Simulation summary

| formula | space group | system | lab value | functional | remark | result |
|---|---|---|---|---|---|---|
| BN | P-6m2 | uniaxial strain ε = +1% along [1-100] | - | r2SCAN+rVV10 | doubtful | conduction-band effective mass 0.75 m_e |
| KPrS2 | R-3m | +0.8% biaxial strain in the (0001) plane | unstrained KPrS2 (α-NaFeO2 type, R-3m): a = 4.185, c = 21.75 Å (X-ray diffraction) | DFT-PBEsol | - | a-axis length 4.156 Å; unit-cell parameter c 21.60 Å; ρ 3.764 g cm⁻³; ε_⊥ (normal to the (0001) plane) -0.733 % |
| CaS2C2O6F6 | R-3 | under biaxial strain of +2.4% in the (0001) plane | - | PET-OMat-S+D3(BJ) (machine-learned potential) | - | energy difference ΔE with respect to the unstrained lattice 0.574 meV atom⁻¹; direction-averaged in-plane stress σ_ip (positive for tension) 0.230 GPa |
| Hf2Se | P6_3/mmc | - | - | r2SCAN+SOC | - | ΔH_f -0.93 eV atom⁻¹ |
| paraelectric PbBi2Ta2O9 | - | - | - | MN15-L | - | photon energy at which the absorption coefficient reaches 10 μm⁻¹ 4.248 eV; R(589 nm) 18.13 %; n(589 nm) 2.483; absorption index k at 589 nm 0.000; n(193 nm) 2.509; absorption index k at 193 nm 1.829 |
| TiCo6Al6 | Immm | - | - | DFT-PBEsol | - | magnetization M 0.25 μB per atom |
| PbCd4S3Se2 | I4mm | - | - | r2SCAN-L | - | D(E) averaged from about 0.2 eV below to about 0.2 eV above E_F 0.071 states/eV per atom |
| Ca3Zn2Ga | P-3m1 | under biaxial strain of +1% in the (10-10) plane | - | OFR2 | - | D(E) averaged from about 0.4 eV below to about 0.4 eV above E_F 0.567 states/eV per atom |
| TiIrGa | P63/mmc | - | - | DFT-PBEsol | - | average volume per atom 14.4 Å³ per atom |
| C2H8BrN | C2/m | in the unit cell of C2H8IN | - | HSE06+D3 | - | computed bandgap energy 5.87 eV |
| ordered Ba0.5Ca0.5Cu2O3 | P2_1/m | in the unit cell of CaPbCu4O6 | - | SevenNet-l3i5 (machine-learned potential) | - | Hill-averaged shear modulus G_H 20.52 GPa; Young's modulus (Voigt–Reuss–Hill average) 55.01 GPa; Poisson's ratio (Hill) 0.340; longitudinal acoustic velocity (polycrystalline average) 3.958 km s⁻¹; aggregate shear-wave velocity V_S 1.947 km s⁻¹; Debye temperature from elastic constants 273.4 K |
| ordered BaSe0.8Te0.2 | I4/m | - | - | DFT-PBEsol | - | ΔH_f -1.98 eV atom⁻¹ |
| Y2Ag5Si2 | P4/mmm | - | - | SevenNet-l3i5 (machine-learned potential) | - | average volume per atom 19.7 Å³ per atom |
| Ag2HgSiSe4 | Pmn21 | - | - | PET-OMAD-S (machine-learned potential) | - | B_0 52 GPa |
| LaMn2 | Fd-3m | - | - | DFT-PBEsol | not the ground state | magnetization M 1.32 μB per atom |
| Mn2IrO4 | P2/m | - | - | DFT (r2SCAN) | - | B_0 148 GPa |